DFT results

With DFT (r2SCAN), we obtain for V_O with 2 added H near the a-Al2O3/a-InGaZn4O7 interface (2.2 Å into the amorphous InGaZn4O7 from interface 1) (remark: one site in one model; a lower structure may be missing; the passivant doesn't stay bonded at the defect; includes a wider rearrangement of the stack; not checked against measurements) a H binding energy, positive when bound, referenced to 2 separate H_i 6.9 Å into a-InGaZn4O7, EF at the VBM of a-InGaZn4O7 of -1.31 eV and a H binding energy, positive when bound, referenced to 2 separate H_i 6.9 Å into a-InGaZn4O7, EF at mid-gap of a-InGaZn4O7 of -1.31 eV.